Computed values

| Formula | Case | Theory | Remark | Result |
|---|---|---|---|---|
| O2 adsorbed on Al-terminated NiAl(100) | - | r²SCAN+rVV10//rev-vdW-DF2 | the same calculation in rev-vdW-DF2 missed its lab check on binding energies; some starts fell apart, so it may be short-lived | harmonic free energy of adsorption at 10 Pa (200 °C) -2.76 eV; harmonic free energy of adsorption at 10 Pa (300 °C) -2.52 eV; harmonic free energy of adsorption at 10 Pa (400 °C) -2.29 eV |
| TDMASn precursor on a clean Al(111) surface | coverage 0.91 per nm², reacted: split into SnC6H18N3 (on Al) and C2H6N (on Al), 1 Sn-N bond opened | rev-vdW-DF2 | the same calculation in r2SCAN+rVV10 missed its lab check; other products may be lower | reactive adsorption energy from the gas (negative if exothermic) -3.64 eV |